{"compound": "Be3ZnO4", "space_group": "Amm2, No. 38", "system": "neutral Be-on-Zn antisite (BeZn), 32-site supercell", "method": "HSE06@PBE", "calculated max. energy gap near EF [eV]": 5.833, "calculated energy gap between occupied and unoccupied states [eV]": 5.833}
{"compound": "Ni2GeSi (001) surface", "space_group": "P21/m, No. 11", "system": "5.7 Å thick film", "method": "PBE", "remark": "doubtful: it includes the strain energy of another functional's geometry", "surface energy [J m-2]": 1.47}
{"compound": "AgIn", "space_group": "P-6m2, No. 187", "method": "PET-OMAD-S (machine-learned potential)", "average volume per atom [Å^3/atom]": 19.9}
{"compound": "Ba3N", "space_group": "P-31m, No. 162", "method": "PBE", "density of states within about 0.4 eV of the Fermi energy [states/eV per atom]": 0.861}
{"compound": "rock-salt InP", "method": "PBE", "E_form [eV per atom]": 0.00, "expt.": "InP (F-43m): formation enthalpy -88.7 kJ/mol (298 K)"}
{"compound": "KLaFeTaO6", "space_group": "P4mm, No. 99", "system": "N replacing O (NO) (site 1 of 4), dopant: N, 8.33%", "method": "HSE03", "remark": "not the ground state", "total spin magnetic moment of the cell [Bohr magnetons]": 9, "largest local magnetic moment (spin contribution) [Bohr magnetons]": 3.705}
{"compound": "Sc2AlN3", "space_group": "P-3m1, No. 164", "system": "Si replacing Al (SiAl), 1-in-4 replacement", "method": "MACE-MPA-0 (machine-learned potential)", "ΔE_sub [eV]": 1.38}
{"compound": "Sr2MgH6 (10-10) surface", "space_group": "P-3m1, No. 164", "system": "9.4 Å thick film", "method": "PBEsol", "electron affinity [eV]": 1.24}
{"compound": "RuCo5", "space_group": "P2/m, No. 10", "method": "PBE", "net spin moment [μB/atom]": 1.47}
{"compound": "zinc-blende AlP", "space_group": "F-43m", "method": "RPBE", "average volume per atom [Å^3/atom]": 21.2}
{"compound": "Al2PSb (11-20) surface", "space_group": "R3m, No. 160", "system": "6.2 Å thick film", "method": "PBEsol", "work function Φ [eV]": 5.13}
{"compound": "SnSi3", "space_group": "P2/m", "system": "(100) surface, 17.1 Å film, hydrogen-capped", "method": "LDA", "remark": "doubtful: it includes the strain energy of another functional's geometry", "surface energy referenced to the bulk and molecular H2 [J m-2]": 0.136}
{"compound": "Ga5PAs4", "space_group": "R3m, No. 160", "method": "PBE", "transverse sound velocity vt of the polycrystalline aggregate [km/s]": 2.951, "Debye temperature from elastic constants [K]": 341.5}
{"compound": "TiSiN2O (010) surface", "space_group": "Cc, No. 9", "system": "8.7 Å thick film", "method": "PW91", "valence band maximum below the vacuum level [eV]": 4.98}
{"compound": "BeTa2 (101) surface", "space_group": "I4/mcm, No. 140", "system": "9.4 Å thick film", "method": "vdW-DF-C09", "work function Φ [eV]": 3.76}
{"compound": "W2Mo2Se5Te3", "space_group": "P3m1, No. 156", "system": "P replacing Se (PSe) (site 4 of 5), 1-in-15 replacement", "method": "rev-vdW-DF2", "unit-cell parameter a [Å]": 3.393, "unit cell dimension c [Å]": 26.52, "mean distance between the dopant and its 3 nearest neighbours [Å]": 2.432, "volume change per atom [%]": -1.094}